Simulation summary

At the r2SCAN meta-GGA level, N segregated at the Σ9 (114)[1-10] symmetric tilt grain boundary in fcc Rh (areal solute density 1/1.23 nm⁻²) (remark: not checked against measurements; the host has moments that may be an artifact; the fracture surfaces are metastable) shows a ΔE_seg,FS from interstitial bulk Rh, minimum-energy site on either fracture surface, negative if bound of -2.49 eV.